1. underdense amorphous InGaZnO$_{4}$ of density 5.24 g/cm³, O atom (bonded to 2 In and 1 Zn; 2.97 Å from the defect) at an O vacancy (charge +2; the missing O was bonded to 1 In, 2 Ga and 1 Zn; nearest metals Ga at 1.9 Å, Ga at 2.0 Å, Zn at 2.1 Å, In at 2.5 Å and Zn at 3.7 Å): r2SCAN meta-GGA (remark: such values missed their lab check; a learned potential made the glass; includes a lasting rearrangement of the glass) C_Q(¹⁷O) 4.15 MHz, EFG tensor asymmetry 0.53